First-principles data

amorphous In-Ga-Zn oxide (In:Ga:Zn = 1:2:1), Zn atom (neighbours O at 1.86, 1.96, 2.05, 2.21 and 2.31 Å; nearest metal Ga at 2.84 Å), defect-free, quenched sample 1; HSE06 ΔSCF on r²SCAN geometries (remark: not checked against measurements; a learned potential made the glass); Zn 2p core-level binding energy shift relative to the Zn average in the defect-free film: -0.18 eV
a-InGaZnO (In:Ga:Zn = 1:1:4), Zn atom (neighbours O at 1.87, 2.03 and 2.24 Å; H at 1.60 Å; nearest metal Ga at 2.69 Å; 1.6 Å from the defect) at interstitial H (charge -1; as H on metal; nearest metals Zn at 1.6 Å, Zn at 1.7 Å, Zn at 2.9 Å, Ga at 3.2 Å and In at 3.5 Å); HSE06 ΔSCF on r²SCAN geometries (remark: not checked against measurements; a learned potential made the glass; usually not the lowest form at this charge; includes a lasting rearrangement of the glass; without the cell's charged background, about 0.2 eV higher per unit of positive charge); Zn 2p core-level binding energy shift relative to the Zn average in the defect-free film: 0.36 eV
a-InGaZnO (In:Ga:Zn = 3:1:2), Zn atom (neighbours O at 1.87, 1.92, 2.02 and 2.05 Å; nearest metal In at 2.92 Å), defect-free, quenched sample 6; HSE06 ΔSCF on r²SCAN geometries (remark: not checked against measurements; a learned potential made the glass); Zn 2p core-level binding energy shift relative to the Zn average in the defect-free film: 0.31 eV
a-InGaZnO (In:Ga:Zn = 2:3:1), random atom, defect-free; HSE06 ΔSCF on r²SCAN geometries (remark: not checked against measurements; a learned potential made the glass); Zn 2p ⟨ΔEb⟩ over 4 sites (zero at the mean Zn binding energy of the film without defects): 0.17 eV; ΔBE(Zn 2p) relative to the Zn mean in the defect-free film (min of 4 sites): -0.06 eV; ΔBE(Zn 2p) relative to the Zn mean in the defect-free film (max of 4 sites): 0.42 eV; 1σ scatter in ΔEB(Zn 2p) over 4 sites: 0.20 eV
amorphous InGaZnO4, nearest metal to an H on metal at an O vacancy holding two H (charge 0); r²SCAN ΔSCF (remark: not checked against measurements; a learned potential made the glass; some sites aren't minima in HSE06; some sites include a lasting rearrangement of the glass); Zn 2p core-level shift (CLS) averaged over 14 Zn sites and referenced to the mean Zn binding energy in the defect-free film: 0.16 eV; min. ΔBE(Zn 2p) (14 Zn sites, vs. mean Zn BE of the defect-free film): -0.43 eV; Zn 2p core-level binding energy shift relative to the Zn average in the defect-free film (maximum over 14 sites where the atom is Zn): 0.65 eV; site-to-site variation (1σ) in the Zn 2p core-level shift across the 14 sites where the atom in question is Zn: 0.30 eV; ΔEB(Zn 2p) averaged over the 8 sites with a first coordination shell of 3 O and 1 H, measured from the mean Zn value in the film without defects: 0.22 eV; ΔEB(Zn 2p) averaged over the 3 sites with a first coordination shell of 4 O and 1 H, measured from the mean Zn value in the film without defects: -0.29 eV
amorphous InGaZn4O7 with an amorphous Al2O3 overlayer, Zn atom (bonded to 3 O at 1.86 to 1.95 Å; 3.1 Å from the defect's centre; 1.6 Å into the amorphous InGaZn4O7 from the interface) at an O vacancy with 2 N in place of 2 O beside it (charge +3; spin moment 1 μB; 1.3 Å into the amorphous Al2O3 from the interface) in a stack; HSE06 ΔSCF (remark: atoms' shifts narrowly missed their lab check; one small model of the interface; the mean of any spin-split line; includes a wider rearrangement of the stack; atoms move off their sites); Zn 2p BE shift vs. the same atom without the defect: 1.05 eV
a-InZnO (In:Zn = 1:1), Zn atom (neighbours O at 1.92, 1.94, 2.06 and 2.24 Å; nearest metal Zn at 3.12 Å; 1.92 Å from the defect) at an O vacancy (charge +2; the missing O was bonded to 1 In and 3 Zn; nearest metals Zn at 1.9 Å, In at 2.1 Å, Zn at 2.2 Å, Zn at 3.1 Å and Zn at 3.2 Å); HSE06 ΔSCF on r²SCAN geometries (remark: not checked against measurements; a learned potential made the glass; without the cell's charged background, about 0.2 eV higher per unit of positive charge); Zn 2p core-level binding energy shift relative to the Zn average in the defect-free film: 0.67 eV
amorphous InGa3Zn2O8 with an amorphous Al2O3 overlayer, Zn atom (bonded to 4 O at 1.90 to 2.08 Å; 3.9 Å into the amorphous InGa3Zn2O8 from the interface) in a stack; r²SCAN ΔSCF on HSE06 geometries (remark: atoms' shifts narrowly missed their lab check; one small model of the interface); Zn 2p CLS vs. mean BE inside a-InGa3Zn2O8: 0.44 eV